According to DFT-r2SCAN, antifluorite diiridium phosphide has an electrical resistivity of a square nanowire 8 nm wide at 300 K (r2SCAN) of 13.1 μΩ·cm.